Simulation summary

## a free-standing (110) film of 6 cation layers cut from polar orthorhombic (Pca21) HfO2, polar axis c, bare
HSE06 on r2SCAN+rVV10 geometries results
remark: not checked against measurements
surface energy γ (mean of both faces): 1.65 J m⁻²
excess energy over the monoclinic bulk crystal (space group P21/c): 698.1 meV per cation
parent-crystal ΔE vs. bulk monoclinic (P21/c): 72.4 meV per cation
magnitude of the vacuum-level step across the film: 0.00 eV

## a free-standing (110) film of 8 cation layers cut from monoclinic (P21/c) ZrO2, bare
LDA on r2SCAN+rVV10 geometries results
remark: not checked against measurements
surface energy γ (mean of both faces): 1.56 J m⁻²
excess energy over the monoclinic bulk crystal (space group P21/c): 470.0 meV per cation
magnitude of the vacuum-level step across the film: 0.00 eV

## a free-standing (100) film of 4 cation layers cut from non-polar orthorhombic (Pbcn) Hf0.5Zr0.5O2, indexed on a 4.9 × 5.7 × 5.2 Å cell, Hf and Zr in alternate planes, bare
HSE06 on r2SCAN+rVV10 geometries results
remark: not checked against measurements
surface energy γ (mean of both faces): 1.88 J m⁻²
excess energy over the monoclinic bulk crystal (space group P21/c): 953.6 meV per cation
parent-crystal ΔE vs. bulk monoclinic (P21/c): 84.1 meV per cation
magnitude of the vacuum-level step across the film: 0.00 eV